Computed values

| formula | symmetry | case | functional | E_form [eV] |
|---|---|---|---|---|
| Pt6ZnSb | Fm-3m, No. 225 | neutral Zn monovacancy (V_Zn), 32-atom supercell, elemental reference states | PET-MAD-S 1.6 (machine-learned potential) | 2.13 |
| Zr4AuGa | P4/mcc, No. 124 | neutral native Ga interstitial (Ga_i), 24-atom supercell, elemental reference states | PBEsol | 1.24 |